Calculations on the Al–W complex (Al(Hf)–W(Hf)) in m-HfO2 (charge -2, spin 3/2, about C1 symmetry) with PBEsol on HSE06 geometries yield a net unpaired spin on all aluminum atoms combined of 0.01 electrons, a net unpaired spin on all hafnium atoms combined of 0.20 electrons, a net unpaired spin on all oxygen atoms combined of 0.72 electrons and a net unpaired spin on all tungsten atoms combined of 2.08 electrons.
With PBEsol, we obtain for the band of the antisymmetric C-H stretch of CH3 bonded to Al (8 modes per cell) at the reacting site after the step O-SiMe3* + Al2Me6 → O-Al2Me5* + SiMe4 (earlier: SiMe3(NMe2) binds at O-H and loses NMe2 as HNMe2) on α-cristobalite SiO2(101) with 4.9 single silanols per nm² (1.6 nm² cell) (remark: the product may have lower forms) a mean bond distance of the stretching bonds of 1.106 Å.